NaBTiO$_4$ in I-4 by DD-r2SCANH => calculated band gap 7.5 eV
Ag$_4$CaSb$_2$ in R-3m by HSE12 => calculated band gap 0.0 eV